First-principles data

crystal; symmetry; functional; formation energy from the elements [eV atom⁻¹]
La4RhIn12; Im-3m; r²SCAN; -0.63